Simulation summary

Task: estimate the PBEsol result for a (11-20)-oriented film of KBaBi (thickness of about 12 Å, with substitution of the outermost K by Au).
Answer: mean distance to the nearest neighbour 3.219 Å, height between the outermost atoms 9.506 Å and distance from a replaced site to the nearest atom of the rest of the film 2.863 Å

Task: estimate the HSE06 result for Sc2ZrO [P63/mmc] (remark: doubtful: it includes the strain energy of another functional's geometry).
Answer: formation energy -1.5 eV/atom